Calculations on SnTaSe4 (space group P-3m1, trigonal) with rev-vdW-DF2 yield a density of states N(E) averaged over approximately EF ± 0.2 eV of 0.376 states/eV per atom. Calculations on Ga4NAs3 (space group Cm, monoclinic) (at 10 GPa) with DFT-LDA yield a density of states N(E) averaged over approximately EF ± 0.2 eV of 0.046 states/eV per atom. With optPBE-vdW, we obtain for SnAlCo4Mn2 (space group R-3m, rhombohedral) a density of states N(E) averaged over approximately EF ± 0.2 eV of 0.453 states/eV per atom, a spin polarization around the Fermi energy of 74.83 % and a highest spin moment of any atom of 2.922 μ_B. With r²SCAN+SOC, we obtain for AlNbHf2 (space group Cmcm, orthorhombic) (-3% uniaxial strain along [001]) a density of states N(E) averaged over approximately EF ± 0.2 eV of 0.783 states/eV per atom. Calculations on AlAu3Mn2 (space group P4mm, tetragonal) with r2SCAN meta-GGA yield a density of states N(E) averaged over approximately EF ± 0.2 eV of 0.245 states/eV per atom, a spin polarization around the Fermi energy of -2.85 % and a highest spin moment of any atom of 4.223 μ_B. With r2SCAN meta-GGA, we obtain for Al6CuPt (space group P4/mmm, tetragonal) (at 12 GPa) a density of states N(E) averaged over approximately EF ± 0.2 eV of 0.325 states/eV per atom. With DFT (PBEsol), we obtain for Fe2SrSe6 (space group P-31m, trigonal) a density of states N(E) averaged over approximately EF ± 0.2 eV of 0.792 states/eV per atom, a spin polarization around the Fermi energy of 9.50 % and a highest spin moment of any atom of 0.813 μ_B. With optB88-vdW, we obtain for Au2TlSb (space group P4/mmm, tetragonal) a density of states N(E) averaged over approximately EF ± 0.2 eV of 0.444 states/eV per atom and an average Fermi velocity of 9.468 10⁵ m/s. Calculations on Ti2MgHfAs2 (space group I4mm, tetragonal) with vdW-DF-C09 (remark: doubtful: the average over energy may be far from the value at the Fermi level itself, and can even change the other way) yield a density of states N(E) averaged over approximately EF ± 0.2 eV of 0.982 states/eV per atom. With DFT-LDA, we obtain for ZrNb2S4Te2 (space group P-3m1, trigonal) a density of states N(E) averaged over approximately EF ± 0.2 eV of 0.638 states/eV per atom. Calculations on ordered Sn0.5Ge0.5Pb2 (space group Cm, monoclinic) (at 4 GPa) with r2SCAN meta-GGA yield a density of states N(E) averaged over approximately EF ± 0.2 eV of 0.160 states/eV per atom. Calculations on CoIr5Ta2 (space group Amm2, orthorhombic) with r2SCAN meta-GGA yield a density of states N(E) averaged over approximately EF ± 0.2 eV of 0.429 states/eV per atom. Calculations on Ti6NiAl (space group Pm-3) (+1% biaxial strain in the (001) plane) with r²SCAN+rVV10 yield a density of states N(E) averaged over approximately EF ± 0.2 eV of 1.256 states/eV per atom, an E_strained − E_unstrained of 1.936 meV atom⁻¹ and a half-trace of the in-plane stress tensor (compression negative) of 2.098 GPa. With vdW-DF3-opt1, we obtain for SnPtS3Te (space group P3m1) (-1.6% uniaxial strain along [11-20]) a density of states N(E) averaged over approximately EF ± 0.2 eV of 0.280 states/eV per atom. With PBEsol+SOC, we obtain for Ag2V (space group Immm, orthorhombic) (remark: not the ground state; doubtful) a density of states N(E) averaged over approximately EF ± 0.2 eV of 1.143 states/eV per atom. With AM05, we obtain for TcPt3O6 (space group Cmmm) (+1.5% biaxial strain in the (010) plane) (remark: doubtful: the result may owe much to the strain of another method's geometry) a density of states N(E) averaged over approximately EF ± 0.2 eV of 0.422 states/eV per atom.